1. V_O point defect at the 180° DW on (010) in o-HfO2 (Pca2_1), with the tetragonal pattern kept and the polar layers in register, charge 0, defect at (0.25, 0.25, 0.25) of the non-polar parent's cell, 4-fold O site, one defect per 53 Å² of wall: LDA on r2SCAN+rVV10 geometries (remark: not checked against measurements) binding energy to the wall (positive if they attract) -0.002 eV, size of its energy difference between the two domains 0.002 eV
2. Ni2Si (space group Pnma), (001) surface, outer planes as cut: Ni/Ni/Si/Ni at depths of 0.0/0.9/1.2/1.9 Å, axes: 5.0 × 3.7 × 7.0 Å: optB88-vdW//rev-vdW-DF2 (remark: not checked against measurements) surface energy (at mid-range chemical potentials) 2.53 J/m²
3. amorphous InGaZnO4 of low density (5.53 g/cm³), O atom (bonded to 2 Ga and 1 Zn; to 1 In, 2 Ga and 1 Zn without the defect; 2.53 Å from the defect) at interstitial H (charge -1; as a hydroxyl; nearest metals Zn at 2.4 Å, Ga at 2.5 Å, In at 2.5 Å, In at 2.8 Å and Ga at 3.2 Å): HSE06 on r2SCAN geometries (remark: such values missed their lab check; a learned potential made the glass; metals trap two of the electrons, and in HSE06 such forms are almost never as stable as charge +1; includes a lasting rearrangement of the glass) quadrupole coupling C_Q of ¹⁷O 5.38 MHz
4. Si (space group Fd-3m), slip by 1/2[1-10] on (111), in the shuffle set, under 3% tensile strain along the plane's normal, counting the work against that constant stress: DFT (r2SCAN) (remark: not checked against measurements) unstable stacking fault energy (also relaxed sideways) 1785 mJ/m², fraction of the slip at the energy's maximum (also relaxed sideways) 0.5